Computed values

Crystal  Space group  System  Theory  Distance between Ru and its nearest neighbor P in the +1 charge state [Å]  Distance of the Ru atom from the lattice site, charge +1 [Å]  Distance between Ru and its nearest neighbor P in the 0 charge state [Å]  Distance of the Ru atom from the lattice site, charge 0 [Å]  Distance between Ru and its nearest neighbor P in the -2 charge state [Å]  Distance of the Ru atom from the lattice site, charge -2 [Å]
GaAl3P4  P-43m, no. 215  Ru_Al, an ordered alloy  r2SCAN  2.29  0.01  2.30  0.07  2.34  0.01